DFT results

Compound  Space group  Theory  Remark  Energy of mixing from Na2SnO3 and Li2SnO3 in the C2/c structure [meV/atom]
ordered Na0.5Li1.5SnO3  P1  HISS  doubtful: it includes the strain energy of another functional's geometry  20.65